Computed values

| Crystal | Case | Functional | Remark | Force felt by the impacting particle [eV/Å] | d(projectile–nearest O) [angstrom] | Projectile depth coordinate measured from the host's highest atom (positive into the solid) [angstrom] | Kinetic energy (KE) of the impinging particle [eV] |
|---|---|---|---|---|---|---|---|
| clean monoclinic HfO2(-111) surface | one impact of a neutral 25 eV O atom, incident along the normal, on a line that passes 0.80 Å from O 1.2 Å below the top and 1.59 Å from Hf 1.2 Å below the top, slab at 0 K, at the moment of the greatest force on the projectile | r2SCAN molecular dynamics | one trajectory, not a mean | 36.0 | 1.06 | 0.67 | 15.01 |